At the HSE06 level, orthorhombic MgZnSeTe in Pmm2, orthorhombic shows a calculated band gap of 2.23 eV.